| crystal | symmetry | system | method | volume per atom [Å³ per atom] |
|---|---|---|---|---|
| trigonal Nb2ZrSnS8 | P3m1 | (0001) in-plane biaxial strain of +0.8% | PBE+D3(BJ) | 20 |